Formula  Space group  System  Theory  Result
potassium magnesium cadmium phosphide K₂MgCdP₂  P4̄m2  -  PET-OMAD-S (machine-learned potential)  average volume per atom 25 Å³/atom
magnesium mercury telluride Mg₃HgTe₄  P4̄3m  -  PET-OMat-S (machine-learned potential)  lowest optical phonon frequency at Γ (imaginary shown as negative) 29.04 cm⁻¹
intermetallic PtAu₂  C2/m  +2.4% strain applied along the [100] axis  rMS-RPBEl  DOS within ~0.2 eV of EF 0.503 states/eV per atom
In₂GaAsP₂  Imm2  -  r2SCAN  average volume per atom 25 Å³/atom